Q: What does r²SCAN+rVV10 give for the (001) face of Pt4Rh3Cr2 [C2/m] (d_slab = 15.3 Å) (remark: not the ground state; doubtful)?
A: The work function is 4.73 eV.

Task: estimate the MACE-MPA-0 (machine-learned potential) result for Ag4SrBa3As2Sb2 [Cm].
Answer: formation energy -0.77 eV per atom

Task: estimate the DFT (LDA) result for the neutral C_i defect in CuPtBa2Sb2 [P-6m2] (24-atom supercell, referenced to the pure elements) (remark: doubtful: it includes the strain energy of another functional's geometry).
Answer: formation energy 3.04 eV

Q: What does DFT-PBEsol give for the neutral Se_Te defect (next to 2 Mg and 2 Zn) in Zn3MgSeTe3 [Cm] (supercell of 32 atoms)?
A: The mean outward shift of the defect site's first shell of neighbours is -0.138 Å and the largest shift of a host atom is 0.163 Å.

Q: What does DFT-HSE06 give for a neutral In-on-Zn antisite in Ca3Au4Zn2In2 [P-3m1] (33-atom cell)?
A: The density of states within about 0.4 eV of the Fermi level is 0.399 states/eV per atom.

Q: What does DFT-r2SCAN give for Ni5Pt3 [R3m]?
A: The density of states within about 0.2 eV of the Fermi level is 0.865 states/eV per atom, the spin polarisation near the Fermi level is -62.22 % and the largest spin moment on one atom is 1.042 μB.

Task: estimate the vdW-DF-cx result for BiSnAg [R-3m].
Answer: density of states within about 0.4 eV of the Fermi level 0.290 states/eV per atom

Task: estimate the DFT-r2SCAN result for the (11-20) face of Cu2MgBa [R-3m] (d_slab = 4.5 Å).
Answer: computed band gap 0.00 eV

Task: estimate the DFT-r2SCAN result for the (10-10) face of Ga4Cu2NiSr [R-3m] (d_slab = 3.6 Å).
Answer: density of states within about 0.2 eV of the Fermi level 0.431 states/eV per atom

Q: What does HISS give for the (110) face of AlCuRhSc [F-43m] (d_slab = 8.7 Å) (remark: doubtful: it includes the strain energy of another functional's geometry)?
A: The surface energy is 1.47 J/m².

Task: estimate the DFT-HSE06 result for Pb substituting for Sb (site 1 of 2) in Zr2TiNi4Sb4 [I-42m] (1 in 12).
Answer: computed widest gap near the Fermi level 0.325 eV and computed gap between filled and empty levels 0.000 eV

Q: What does DFT-PBEsol give for the Sb_Te defect in In2CuAgSe2Te2 [C2] (sublattice concentration 1/8)?
A: The computed gap between filled and empty levels is 0.000 eV.

Q: What does DFT-HSE06 give for the (010) face of Zn4MgSe4Te [Cm] (d_slab = 8.2 Å)?
A: The computed smallest direct gap is 2.963 eV.

Task: estimate the r²SCAN+D3(BJ) result for a sheet of Ga6Te2Se3S [Cm] (2 layers).
Answer: hole mass (harmonic mean over directions) 0.522 m_e

Q: What does HSE06+D3(BJ) give for a neutral vanadium-on-hafnium antisite defect in VHfS4 [P-3m1] (supercell of 36 atoms)?
A: The density of states within about 0.4 eV of the Fermi level is 0.060 states/eV per atom, the spin polarisation near the Fermi level is 72.32 %, the net spin moment of the cell is 7 μB and the largest spin moment on one atom is 1.196 μB.

Task: estimate the r²SCAN+D3(BJ)-ATM result for IrAg2Br6 [R-3].
Answer: density of states within about 0.4 eV of the Fermi level 0.804 states/eV per atom

Task: estimate the LDA+SOC result for the (001) surface of Pt2Cu [I4/mmm] (11.2 Å film).
Answer: density of states within about 0.2 eV of the Fermi level 1.310 states/eV per atom

Task: estimate the PET-OMat-S (machine-learned potential) result for the (001) face of Ni7PdFe4 [P-1] (d_slab = 6.1 Å).
Answer: surface energy 2.16 J/m²

Q: What does DFT (LDA) give for the (100) surface of YNiGe2 [Cmcm] (6.1 Å film)?
A: The work function is 4.27 eV.

Task: estimate the r²SCAN+rVV10 result for an ultrathin sheet of GeSb2Te4 [Pbam] (2 ML).
Answer: mean distance to the nearest neighbour 2.832 Å, height between the outermost atoms 12.68 Å and mean spacing of the layers 7.047 Å

Task: estimate the BLYP result for the (110) face of Ru2HfGe [Fm-3m] (d_slab = 6.6 Å) (remark: doubtful).
Answer: density of states within about 0.2 eV of the Fermi level 0.705 states/eV per atom

Q: What does DFT-PBEsol give for the (110) face of CdLi2Sb [Fm-3m] (d_slab = 4.7 Å)?
A: The density of states within about 0.2 eV of the Fermi level is 0.378 states/eV per atom.

Task: estimate the HSE12 result for the (001) face of InTeS [P2_1/c] (d_slab = 13.2 Å) (remark: doubtful: it includes the strain energy of another functional's geometry).
Answer: surface energy 0.17 J/m²

Task: estimate the MACE-MPA-0 (machine-learned potential) result for Fe9AlSi6 [P1] (dopant pair: middle) (remark: doubtful: the cells may differ in a second way, such as a distortion that only some of them made, so their differences needn't come from the stated change).
Answer: interaction energy of the pair (negative for attraction) 0.376 eV